Computed values

According to PBEsol, a freestanding sheet of ordered W0.25Mo0.75O3 (+2% in-plane uniaxial strain perpendicular to the shortest lattice vector, other dimensions fixed) (remark: doubtful) has an electron affinity (EA) of 8.0 eV.